Computed values

AlH3 on Al/Cu-terminated θ-CuAl2(101)
functional: optB88-vdW//rev-vdW-DF2
remark: the same calculation in rev-vdW-DF2 missed its lab check on binding energies
harmonic free energy of adsorption at 10 Pa and 200 °C: -0.32 eV
harmonic free energy of adsorption at 10 Pa and 300 °C: -0.08 eV
harmonic free energy of adsorption at 10 Pa and 400 °C: 0.16 eV

CH3CH2CH3 adsorbed on Al-terminated Ni2Al3(10-11)
functional: rev-vdW-DF2
remark: this method missed its lab check on binding energies
harmonic free energy of adsorption at 10 Pa and 200 °C: 0.73 eV
harmonic free energy of adsorption at 10 Pa and 300 °C: 0.94 eV
harmonic free energy of adsorption at 10 Pa and 400 °C: 1.14 eV

CH3NC(CH3)NCH2 on (010)-oriented NiSi with a mixed Ni/Si terminating layer (crystal axes chosen so that b < a < c)
functional: RPBE//rev-vdW-DF2
remark: the same calculation in rev-vdW-DF2 missed its lab check on binding energies
harmonic free energy of adsorption at 10 Pa and 200 °C: -0.81 eV
harmonic free energy of adsorption at 10 Pa and 300 °C: -0.49 eV
harmonic free energy of adsorption at 10 Pa and 400 °C: -0.17 eV

Rh(C2H4)2(acac) adsorbate on Rh(100), acac: acetylacetonate
functional: rev-vdW-DF2
remark: this method missed its lab check on binding energies
harmonic free energy of adsorption at 10 Pa and 200 °C: -1.56 eV
harmonic free energy of adsorption at 10 Pa and 300 °C: -1.23 eV
harmonic free energy of adsorption at 10 Pa and 400 °C: -0.90 eV